When vacant O site near the boundary between non-crystalline HfO2 and non-crystalline In2O3 (0.7 Å into the amorphous HfO2 from interface 2, total charge +1, reaction: H in the O vacancy → the vacancy + H on a nearby anion) is calculated with r²SCAN (remark: one path at one site in one model; may include a change elsewhere in the stack; only H's modes are counted; not checked against measurements), the forward-barrier shift from zero-point motion with hydrogen is -0.078 eV, the ZPE correction to the forward barrier (D) is -0.055 eV, the zero-point energy correction to the reverse barrier for hydrogen is -0.182 eV, the zero-point vibrational energy correction to the reverse activation barrier, deuterium isotope is -0.129 eV, the zero-point vibrational energy (ZPVE) correction to the energy of reaction, with H is 0.104 eV and the ZPE(final state) − ZPE(initial state), D isotope is 0.074 eV.
We ran r²SCAN on a normal As–As bond in the vicinity of the GaAs(001)/Al2O3 interface (GaAs with As termination) (1.0 Å into the GaAs from interface 1, the upper As-terminated (001) face of GaAs against Al2O3, total charge 0, reaction: As-As + H2O → As-OH + H-As) (remark: one path at one site in one model; an end point may not be fully relaxed; more than one step, with one saddle converged; only H's modes are counted, with one too many at the saddle; not checked against measurements) and found that its forward-barrier shift from zero-point motion with hydrogen is -0.096 eV, its ZPE correction to the forward barrier (D) is -0.068 eV, its zero-point energy correction to the reverse barrier for hydrogen is -0.002 eV, its zero-point vibrational energy correction to the reverse activation barrier, deuterium isotope is -0.001 eV, its zero-point vibrational energy (ZPVE) correction to the energy of reaction, with H is -0.094 eV and its ZPE(final state) − ZPE(initial state), D isotope is -0.066 eV.
We ran r²SCAN on a regular Si-O bond near the interface of SiO2 on the polar faces of 4H-SiC (1.7 Å into the amorphous SiO2 from interface 1, the Si face, (0001), of 4H-SiC against SiO2, total charge 0, reaction: Si-O + H2 → Si-H + H-O) (remark: one path at one site in one model; only H's modes are counted; not checked against measurements) and found that its forward-barrier shift from zero-point motion with hydrogen is 0.017 eV, its ZPE correction to the forward barrier (D) is 0.012 eV, its zero-point energy correction to the reverse barrier for hydrogen is -0.122 eV, its zero-point vibrational energy correction to the reverse activation barrier, deuterium isotope is -0.086 eV, its zero-point vibrational energy (ZPVE) correction to the energy of reaction, with H is 0.139 eV and its ZPE(final state) − ZPE(initial state), D isotope is 0.098 eV.
When an N dangling bond (backed by three Ga) near the interface of Si3N4 on the polar faces of GaN (0.9 Å into the GaN from interface 2, the N face, (000-1), of GaN against Si3N4, total charge 0, reaction: N• + H2 → N-H + H) is calculated with r²SCAN (remark: one path at one site in one model; the released atom ends up bonded, not free; an end point may not be fully relaxed; only H's modes are counted; not checked against measurements), the forward-barrier shift from zero-point motion with hydrogen is -0.074 eV, the ZPE correction to the forward barrier (D) is -0.053 eV, the zero-point energy correction to the reverse barrier for hydrogen is -0.194 eV, the zero-point vibrational energy correction to the reverse activation barrier, deuterium isotope is -0.137 eV, the zero-point vibrational energy (ZPVE) correction to the energy of reaction, with H is 0.120 eV and the ZPE(final state) − ZPE(initial state), D isotope is 0.085 eV.
When an O vacancy near the interface of Al2O3 on cation-terminated In0.5Ga0.5As(001) (5.8 Å into the amorphous Al2O3 from interface 1, the upper cation-terminated (001) face of In0.5Ga0.5As against Al2O3, total charge +2, reaction: H in the O vacancy + H on a nearby anion → the vacancy + H2) is calculated with r²SCAN (remark: one path at one site in one model; only H's modes are counted, with one too many at the saddle; not checked against measurements), the forward-barrier shift from zero-point motion with hydrogen is -0.058 eV, the ZPE correction to the forward barrier (D) is -0.041 eV, the zero-point energy correction to the reverse barrier for hydrogen is -0.013 eV, the zero-point vibrational energy correction to the reverse activation barrier, deuterium isotope is -0.009 eV, the zero-point vibrational energy (ZPVE) correction to the energy of reaction, with H is -0.045 eV and the ZPE(final state) − ZPE(initial state), D isotope is -0.032 eV.
We ran r²SCAN on host-network oxygen near the interface of a-InGaZn4O7 covered by a-Al2O3 (3.7 Å into the amorphous InGaZn4O7 from interface 1, total charge +1, reaction: O-H → H on another O, sought towards the channel's middle) (remark: one path at one site in one model; the reactants have a lower arrangement; only H's modes are counted; not checked against measurements) and found that its forward-barrier shift from zero-point motion with hydrogen is -0.141 eV, its ZPE correction to the forward barrier (D) is -0.100 eV, its zero-point energy correction to the reverse barrier for hydrogen is -0.136 eV, its zero-point vibrational energy correction to the reverse activation barrier, deuterium isotope is -0.096 eV, its zero-point vibrational energy (ZPVE) correction to the energy of reaction, with H is -0.005 eV and its ZPE(final state) − ZPE(initial state), D isotope is -0.003 eV.
When three-coordinated Si defect (2 × N, 1 × O neighbors) near the interface of Si(001) with Si4O5N2 (1.9 Å into the amorphous Si4O5N2 from interface 1, total charge 0, reaction: Si-H + H′2 → Si-H′ + HH′) is calculated with r²SCAN (remark: one path at one site in one model; only H's modes are counted; not checked against measurements), the forward-barrier shift from zero-point motion with hydrogen is 0.063 eV, the ZPE correction to the forward barrier (D) is 0.045 eV, the zero-point energy correction to the reverse barrier for hydrogen is 0.088 eV, the zero-point vibrational energy correction to the reverse activation barrier, deuterium isotope is 0.062 eV, the zero-point vibrational energy (ZPVE) correction to the energy of reaction, with H is -0.025 eV and the ZPE(final state) − ZPE(initial state), D isotope is -0.017 eV.
When silicon dangling bond with two Si neighbors and one O neighbor, near the interface between Si(001) and SiO2 (1.2 Å into the Si from interface 1, total charge 0, reaction: Si• + H2S → Si-SH + H) is calculated with r²SCAN (remark: one path at one site in one model; the bonds that change differ from those named; the released atom ends up bonded, not free; only H's modes are counted; not checked against measurements), the forward-barrier shift from zero-point motion with hydrogen is -0.158 eV, the ZPE correction to the forward barrier (D) is -0.112 eV, the zero-point energy correction to the reverse barrier for hydrogen is -0.115 eV, the zero-point vibrational energy correction to the reverse activation barrier, deuterium isotope is -0.081 eV, the zero-point vibrational energy (ZPVE) correction to the energy of reaction, with H is -0.043 eV and the ZPE(final state) − ZPE(initial state), D isotope is -0.031 eV.